{"compound": "Mn diffusion along the coherent interface of Cu(111) with two sheets of h-BN", "system": "1:1 surface unit cells, twist angle 0°, in-plane strain in BN of 0.7% and 0.7%", "method": "RPBE+D4", "remark": "the same calculation in r2SCAN missed its lab check; an idealized interface; the saddle lies below the minimum in this method, so it's no true barrier", "activation energy for migration of the Mn interstitial or interstitialcy along [-101] [eV]": -0.04, "activation energy for migration of the Mn interstitial or interstitialcy along [1-21] [eV]": -0.04}